Task: estimate the DFT-PBEsol result for Bi2PbO4 [C2/m, monoclinic] (remark: doubtful).
Answer: electron effective mass m* 0.55 m₀

Q: What does DFT-r2SCAN give for CClN [I4mm, tetragonal] (at 3 GPa)?
A: The electron effective mass m* is 1.11 m₀.

Q: What does DFT (LDA) give for HfAg3NaTe4 [P-43m, cubic] (+2.4% [001] uniaxial strain)?
A: The electron effective mass m* is 0.40 m₀.

Q: What does DFT-r2SCAN give for GaY3O6 [Cmc21, orthorhombic] (+2.4% strain along [100], no Poisson relaxation)?
A: The electron effective mass m* is 0.48 m₀.

Task: estimate the DFT-r2SCAN result for H4MnO2Cl2 [C2/m] (remark: not the ground state; doubtful).
Answer: electron effective mass m* 2.04 m₀

Q: What does DFT-PBEsol give for MnSO4 [Cmcm] (+1.5% shear strain between [010] and [100])?
A: The electron effective mass m* is 1.73 m₀.

Q: What does DFT-HSE06 give for MgKPO4 [P21/c, monoclinic]?
A: The electron effective mass m* is 0.51 m₀.

Q: What does DFT-PBEsol give for Ca8Bi3SbO2 [Amm2]?
A: The electron effective mass m* is 0.20 m₀.

Task: estimate the v2-sregTM result for C32H30O8S2 [P-1] (at 1 GPa) (remark: doubtful: the result may have an error that comes from the set-up or the analysis).
Answer: electron effective mass m* 4.08 m₀

Task: estimate the DFT-HSE06 result for ScRbTe2 [P63/mmc, hexagonal].
Answer: electron effective mass m* 0.58 m₀

Task: estimate the DFT-r2SCAN result for Hf2GeSiO8 [I-4] (+1% biaxial strain in the (001) plane).
Answer: electron effective mass m* 1.42 m₀

Q: What does DFT-PBEsol give for Be3PbS4 [P-43m]?
A: The electron effective mass m* is 0.66 m₀.

Task: estimate the HSE06+D3 result for C6HCl2N3O6 [C2, monoclinic] (remark: doubtful).
Answer: electron effective mass m* 5.16 m₀

Task: estimate the DFT-r2SCAN result for AuNa5Cl4 [C2/m, monoclinic] (remark: doubtful).
Answer: electron effective mass m* 0.56 m₀

Q: What does HISS+SOC give for C12H8AgN5O3 [C2, monoclinic] (remark: doubtful)?
A: The electron effective mass m* is 2.74 m₀.

Task: estimate the r2SCAN+D3(BJ) result for C6H4FNO2 [P1, triclinic] (at 2 GPa).
Answer: electron effective mass m* 2.09 m₀